Simulation summary

SnGe₂Se₃ (space group #11) / r2SCAN+rVV10 shifted to the HSE06 gap / calculated optical absorption onset relative to E_g: 0.12 eV / direct optical absorption onset E_onset at 10 μm⁻¹: 1.59 eV / direct absorption coefficient at 589 nm: 42 per μm / ideal solar cell efficiency for a 0.5 μm thick absorber with direct absorption only: 11.2 %
strontium zinc neptunium sulfide Sr₂ZnNpS₅ (space group #36) / r²SCAN / E_f: -1.93 eV per atom
Er₂O₂Se (space group #164) / r²SCAN / V_zz(O): -1.95 ×10²¹ V/m² / quadrupole asymmetry parameter for oxygen: 0.00 / absolute value of eQV_zz/h at the oxygen nucleus: 1.21 MHz / highest ν_NQR(O): 0.362 MHz / V_zz(Se): 6.79 ×10²¹ V/m² / quadrupole asymmetry parameter for selenium: 0.00
La₂Y₄Ge₃O₂ (space group #139) / r²SCAN / ρλ along the worst axis: 66.5 ×10⁻¹⁶ Ω m² / transport spin polarization: 24 %
magnesium cobalt oxide Mg₃CoO₄ (space group #65) / r2SCAN+U / minimum magnesium–oxygen bond distance d_min: 2.09 Å / minimum cobalt–oxygen bond distance d_min: 2.13 Å
potassium bismuth vanadium oxide K₃Bi₂V₃O₁₂ (space group #15) / r²SCAN / minimum vanadium–oxygen bond distance d_min: 1.67 Å / minimum bismuth–oxygen bond distance d_min: 2.19 Å / minimum potassium–oxygen bond distance d_min: 2.68 Å
La-Pd-Zn compound La₂Pd₃Zn (space group #69) / r²SCAN / volume-normalized absorption cross section of a small nanosphere in water (400–700 nm): 17 μm²/μm³ / volume-normalized absorption cross section of a small nanosphere in water (700–1350 nm): 7.0 μm²/μm³
sodium lead iodide NaPbI₃ (space group #161) / r2SCAN+rVV10 / average Bader volume of Na: 10.1 Å³ / average Bader volume of Pb: 27.1 Å³ / average Bader volume of I: 53.4 Å³
BaInIO6 (space group P312) / r2SCAN shifted to the HSE06 gap / refractive index extrapolated to infinite wavelength: 1.79 / clamped-ion dielectric permittivity ε(∞): 3.19 / refractive index n (λ = 589 nm): 1.81 / optical anisotropy Δn in the long-wavelength limit: 0.026 / Δn(589 nm): 0.028 / V_d: 42
vanadium iron gallium carbide VFeGaC (space group #164) / r²SCAN / Bader partial charge averaged over V sites: 1.21 e / Bader partial charge averaged over Fe sites: 0.62 e / Bader partial charge averaged over Ga sites: -0.35 e / Bader partial charge averaged over C sites: -1.48 e
Ba₆Ga₂NF (space group #225) / r2SCAN+rVV10 / V_zz(Ba): -10.6 ×10²¹ V/m² / quadrupole asymmetry parameter for barium: 0.00 / absolute value of eQV_zz/h at the barium nucleus: 60.6 MHz / highest ν_NQR(Ba): 30.3 MHz / V_zz(Ga): 0.00 ×10²¹ V/m² / V_zz(N): 0.00 ×10²¹ V/m²
barium strontium vanadium oxide Ba₂SrV₂O₈ (space group #160) / HSE06 / calculated minimum vertical gap between the valence and conduction bands: 5.50 eV / calculated band-gap energy (incl. SOC): 5.34 eV